First-principles data

According to transition-state theory on HSE06-D3(BJ)//r²SCAN+rVV10, bis(1-dimethylamino-2-propoxo)copper adsorbed on a-SiO2 with a surface OH coverage of 4.1 per nm² (in-plane cell area 1.45 nm², pressure of the gas 10 Pa) (remark: not checked against measurements; one patch of a glass that a learned potential made; the slab has a lower form) has a log10 θeq of the intact molecule at 250 °C, neglecting reactions of 0.0. According to r²SCAN+rVV10, HfCl4 adsorbed on a full inhibitor layer of butanethiol (bound by BuSH → C4H9S* + ½ H2; 5.0 per nm²) on Mo(110), with half a layer of O in threefold hollows (2×1) (1.82 nm² cell) (remark: not checked against measurements) has an adsorption energy for molecular (undissociated) adsorption, negative if favourable of -0.50 eV.